{"compound": "La3FeAl3Si2", "space_group": "P-62m", "system": "(10-10) surface, 18.3 Å film", "method": "r²SCAN+rVV10", "density of states within about 0.2 eV of the Fermi energy [states/eV per atom]": 0.447}
{"compound": "ZrOsAs", "space_group": "P-62m", "system": "(10-10) surface plane, film 17.0 angstroms in thickness", "method": "HSE06", "density of states within about 0.2 eV of the Fermi energy [states/eV per atom]": 0.377}
{"compound": "HfZr3MoC5", "space_group": "R3m", "system": "fluorine on the carbon site (F_C) (site 3 of 5), 1 out of 15", "method": "r²SCAN+D3(BJ)", "remark": "doubtful: it includes the strain energy of another functional's geometry", "energy of substitution [eV]": -3.48}
{"compound": "Sr3Zn3Cd2InGa6", "space_group": "C2", "method": "PBEsol", "remark": "doubtful", "formation energy referenced to the Imm2 phases of SrZnInGa2 and SrZnCdGa2 [meV atom⁻¹]": -1.059}